## MnBa₂Se₄ (Fmmm), -3% uniaxial strain along [100]
PBEsol+DMFT results
remark: not the ground state
largest lasting moment of a d shell in the paramagnet: 3.445 μB
largest instantaneous moment of a d shell: 3.634 μB

## GaPd₂ (C2/m)
DFT-PBEsol results
lowest optical phonon at the zone centre (negative if imaginary): 57.59 cm⁻¹

## MnCr₄AgSe₈ (F-43m), -2.4% biaxial strain in the (001) plane
PET-OMat-S (machine-learned potential) results
volume: 21.3 Å³/atom

## MoSeTe (Pm), -1.5% biaxial strain in the (001) plane
DFT (LDA) results
calculated band gap: 0.00 eV

## ZnBeTe₂ (Pm)
DFT-PBEsol results
volume: 24.9 Å³/atom

## bismuthinite (Bi2S3) (Pnma), -3% uniaxial strain along [001], other dimensions held
M06 results
calculated smallest direct gap: 2.749 eV
experimental value: Bi2S3 (Pnma): smallest direct gap 1.7 eV (electrodeposited film)

## TiSnBr₆ (Fm-3m)
HSE06+BSE results
binding energy of the lowest direct exciton: 0.669 eV

## Au₅CrAs (P4/mmm)
DFT-PBEsol results
remark: not the ground state
volume: 17.9 Å³/atom